crystal	symmetry	case	functional	result
alpha-Si3N4	-	iron dopant on a silicon site (Fe_Si), 6c site, 4-fold coordinated by nitrogen, average site–N distance 1.74 Å	DFT-HSE06	nearest-neighbour Fe–N distance, charge state +1 1.76 Å; off-center distance of the Fe dopant, charge state +1 0.09 Å; nearest-neighbour Fe–N distance, charge state 0 1.83 Å; off-center distance of the Fe dopant, charge state 0 0.06 Å; nearest-neighbour Fe–N distance, charge state -1 1.88 Å; off-center distance of the Fe dopant, charge state -1 0.06 Å
Al3YN4	Cm	iron dopant on an aluminum site (Fe_Al), ordered-alloy cell, site 2a, N coordination number 4, mean interatomic distance to these N atoms 1.96 Å	DFT-HSE06	nearest-neighbour Fe–N distance, charge state -1 2.05 Å; off-center distance of the Fe dopant, charge state -1 0.04 Å